Computed values

InGa5N5Sb (P3m1), P substituting for N (site 3 of 5), 1 in 15 by r2SCAN+SOC → D(E) averaged from about 0.4 eV below to about 0.4 eV above E_F 0.118 states/eV per atom
PtNi2Cu3 (Cm), (010) surface, 5.2 Å film by MACE-MPA-0 (machine-learned potential) → surface formation energy 1.73 J/m²
HfAsO4F (C2/m) by LDA → calculated largest eigenvalue gap in the neighborhood of the Fermi level 4.757 eV, calculated occupied-unoccupied gap 4.757 eV
Rb2MoBr5I (I4mm), neutral Mo vacancy, 36-atom cell, from the pure elements by PET-OMat-S (machine-learned potential) → energy of formation 2.59 eV
NbSe2Br2 (C2/m, no. 12), nanosheet, 1L by r2SCAN+D3(BJ)-ATM → CBM depth below vacuum 4.12 eV
Al6P5Sb (C2, no. 5), (100) facet, film thickness 5.9 Å by HSE → calculated direct band gap 0.716 eV
Ge2ZrF8 (C2/m), sheet, 1 layer by vdW-DF3-opt2 → CBM depth below vacuum 2.58 eV
In3ScCa2O8 (Cm, no. 8) by GGA-PBEsol (remark: doubtful) → reciprocal of the direction-averaged inverse hole effective mass 2.368 mₑ